DFT results

## Ti2Pd2Al (space group I4/mmm)
anisotropic Eliashberg theory in PBEsol results
Tc obtained by solving the anisotropic Eliashberg equations: 0.4 K

## Zr6IrBi2 (space group P-62m, No. 189)
anisotropic Eliashberg theory in PBEsol results
Tc obtained by solving the anisotropic Eliashberg equations: 0.6 K

## Sc3PbC (space group Pm-3m, No. 221)
anisotropic Eliashberg theory in PBEsol results
Tc obtained by solving the anisotropic Eliashberg equations: 0.0 K

## Ba2Al2GeSi (space group P-6m2)
anisotropic Eliashberg theory in PBEsol results
Tc obtained by solving the anisotropic Eliashberg equations: 7.0 K

## Ra3Pd2PtCd3 (space group P-62m, No. 189)
anisotropic Eliashberg theory in PBEsol results
Tc obtained by solving the anisotropic Eliashberg equations: 0.0 K

## Ca2Cu2P2H (space group P-6m2, No. 187)
anisotropic Eliashberg theory in PBEsol results
Tc obtained by solving the anisotropic Eliashberg equations: 0.0 K

## BaAg2 (space group Imma, No. 74)
anisotropic Eliashberg theory in PBEsol results
Tc obtained by solving the anisotropic Eliashberg equations: 0.0 K

## Ti2Cd (space group I4/mmm, No. 139)
anisotropic Eliashberg theory in PBEsol results
Tc obtained by solving the anisotropic Eliashberg equations: 0.5 K

## Cu2ScS4 (space group P-3m1, No. 164)
anisotropic Eliashberg theory in PBEsol results
Tc obtained by solving the anisotropic Eliashberg equations: 0.0 K

## SrPdP (space group P63/mmc, No. 194)
anisotropic Eliashberg theory in PBEsol results
Tc obtained by solving the anisotropic Eliashberg equations: 1.3 K

## ThAu2Pb (space group Fm-3m, No. 225)
anisotropic Eliashberg theory in PBEsol results
Tc obtained by solving the anisotropic Eliashberg equations: 0.1 K

## Zr3Zn (space group Pm-3m)
anisotropic Eliashberg theory in PBEsol results
Tc obtained by solving the anisotropic Eliashberg equations: 1.0 K